crystal & symmetry & system & functional & remark & result \\
\hline
InN & P-6m2, hexagonal & - & GGA-PBEsol & - & N(E) within ~0.2 eV of EF 0.163 states/eV per atom; average band velocity magnitude at EF 4.068 10⁵ m/s; E − EWZ 540.8 meV atom⁻¹ \\
Al₅AuW₂ & P4/mmm, tetragonal & +1.5% biaxial strain in the (001) plane, other dimensions held & optB88-vdW & doubtful & N(E) within ~0.2 eV of EF 0.191 states/eV per atom \\
GaNbSe₄ & P2/m, monoclinic & - & LDA (VWN) & - & N(E) within ~0.2 eV of EF 0.363 states/eV per atom \\
SSe₃SnTi & - & two-dimensional (2D) nanosheet, +2% uniaxial strain along a shortest lattice vector & DFT-LDA & - & N(E) within ~0.2 eV of EF 0.231 states/eV per atom; E_strain 2.879 meV atom⁻¹; uniaxial membrane stress (negative in compression) 1.139 N/m \\